Calculated properties

Ti(0001) contact to monolayer arsenene by r²SCAN+rVV10 (remark: the sheet didn't stay whole) => unrelaxed work of separation W_sep 4.395 J/m^2, sheet-to-surface distance 1.925 Å, contact work function 4.570 eV, vacuum level shift on adding the 2D layer -0.119 eV